[PBEsol on HSE06 geometries] monoclinic HfO2 (space group P21/c), Al on Hf's site next to interstitial H, charge -1, spin 1/2, about C1 symmetry, nucleus: Hf with 7 O at 2.06 to 2.28 Å, 3.27 Å from the atom with the most spin (remark: hardly checked against measurements for such a metal; this charge is never the stable one; the orbital term is left out, and may be large; the isotropic part lacks core polarization): isotropic ¹⁷⁷Hf hyperfine coupling a = -2.91 MHz, axial ¹⁷⁷Hf hyperfine coupling b (A∥ = a + 2b) = 2.83 MHz